crystal; functional; shortest distance across [Å]; interface dipole [eV]
ZrRu(110) (Pm-3m)/Na2PtO2(001) (Immm) junction; r2SCAN+rVV10; 2.23; 3.16
Nb5Te4(100) (I4/m)/InGaSb2(112) (P-4m2) [zincblende (110)] junction; r2SCAN+rVV10; 2.85; -0.29
VRh3(100) (Pm-3m)/Si3N4(10-10) (P31c) junction; r2SCAN+rVV10; 1.84; -1.26
LaSn3(111) (Pm-3m)/Na2S(111) (Fm-3m) junction; r2SCAN+rVV10; 3.03; 1.38
ThTe(110) (Pm-3m)/Zn2V2O7(021) (C2/m) junction; r2SCAN+rVV10; 2.12; -2.91
YNi2(100) (Fd-3m)/Sr3SiO5(100) (P4/ncc) junction; r2SCAN+rVV10; 2.13; 3.29
Cr(100) (Im-3m)/Cu2HgSiTe4(001) (I-42m) junction; r2SCAN+rVV10; 2.62; -1.10
NiGe(001) (Pnma)/SrMnO3(100) (Pm-3m) junction; r2SCAN+rVV10; 1.82; -1.82